DFT results

fluorinated α-Al2O3(0001), with 5.1 terminal F and 5.1 bridging F per nm², surface Al atom (bonded to 5 O and F; 3.2 Å below the surface's top heavy atom; one of 14 alike) | r2SCAN ΔSCF on r2SCAN+rVV10 geometries (remark: its lab check passed, but had no case like this) | E_B(Al 2p3/2) − E_B(substrate Al 2p3/2): -0.13 eV | initial-state term of ΔE_B(Al 2p3/2) relative to the substrate line: -0.31 eV | core-hole screening contribution to the Al 2p3/2 BE shift relative to the substrate signal: 0.18 eV
AlN(10-10) with one NH₂ on each surface Al atom and one H on each surface N atom, Al atom (in C2H6Al; bonded to 2 C, and to 2 N of the surface) of the adsorbed product of the step N-H* + AlMe3 → N-AlMe2* + CH4, coverage 1.08 per nm² | r2SCAN ΔSCF on r2SCAN+rVV10 geometries (remark: not checked against measurements; the product may have lower forms) | Al 2p3/2 chemical shift referenced to Al bonded to 3 C in trimethylaluminum (TMA) vapor: -2.14 eV | initial-state part of the Al 2p3/2 shift (relative to Al bonded to 3 C in gaseous AlMe3): -0.61 eV | final-state (screening) part of the Al 2p3/2 shift (relative to Al bonded to 3 C in gaseous AlMe3): -1.53 eV